Computed values

compound, symmetry, system, theory, remark, result
MoV9, No. 12, "(110)-oriented surface, d_slab = 8.0 Å", PBEsol, -, work function 4.29 eV
Pd4As, No. 114, -, OFR2, doubtful: it includes the strain energy of another functional's geometry, heat of formation -0.27 eV/atom